According to TM, HfZrGe2 (Pm) has a density of electronic states g(E) within roughly 0.4 eV on either side of the Fermi level of 0.370 states/eV per atom.
According to PET-OMAD-S (machine-learned potential), monoclinic AlIn3N2PSb (Cm, #8) has a B0 of 80 GPa.